Beryllium on a gallium site at a coherent twin boundary (CTB) on (111) in GaSb (space group F$\bar{4}$3m) (rotation twin, q = -1) was studied in HSE06 on r2SCAN geometries (remark: not checked against measurements), where its segregation energy (on the site nearest the fault plane, negative if bound, from the side of the polar fault on which the guest's energy is lower) equals 0.037 eV and its segregation energy (on the lowest site near the fault, negative if bound, from the side of the polar fault on which the guest's energy is lower) equals 0.008 eV.

Cr_Al at the (110) APB in IrAl (space group Pm$\bar{3}$m) (1/2[1$\bar{1}$1] translation, with the structure then moved off ideal parallel to the fault plane) was studied in DFT-r2SCAN (remark: not checked against measurements), where its segregation energy (on the site nearest the fault plane, negative if bound) equals 0.119 eV and its segregation energy (on the lowest site near the fault, negative if bound) equals -0.034 eV.